{"formula": "BaSr2Zr2PbO9", "sg": "P3m1", "xc": "SCAN", "remark": "doubtful: the cell and its end members may not have kept one structure", "energy of mixing from Ba3Zr2PbO9 and Sr3Zr2PbO9 in the P-3m1 structure [meV/atom]": 0.121}